Simulation summary

| compound | symmetry | method | remark | highest optical phonon frequency at Γ [1/cm] |
|---|---|---|---|---|
| HfSb₂ | No. 140 | PET-OMat-S (machine-learned potential) | without LO-TO splitting | 189 |
| RbKAuAs | No. 40 | DFT-PBEsol | without LO-TO splitting | 212 |
| CoPdSb₂ | No. 164 | PET-OMat-S (machine-learned potential) | without LO-TO splitting | 228 |
| Sc3AuO6 | P-1 | MACE-MPA-0 (machine-learned potential) | without LO-TO splitting | 625 |